{"compound": "spinel Cu2GeO4", "system": "(112) surface", "method": "DFT-r2SCAN", "γ_surf [J/m^2]": 1.22}
{"compound": "BiInO4", "space_group": "Cmmm", "method": "a search for hops corrected in HSE06 (with a learned potential, which alone relaxed some or all structures)", "remark": "here with no correction for the supercell's size", "HSE06 migration energy for vacancy-mediated O diffusion along the most favorable pathway [eV]": 0.88}
{"compound": "KOCN", "space_group": "Ima2", "method": "PBE0", "cell volume per atom [A^3/atom]": 16.6}
{"compound": "Nb4SiC3", "space_group": "P63/mmc", "method": "DFT-r2SCAN", "mass density [g/cc]": 7.18, "energy above the convex hull of competing phases [meV/atom]": 57, "cohesive energy [eV atom⁻¹]": 7.26, "electronic density of states at the Fermi level N(EF) [per eV per atom]": 0.44}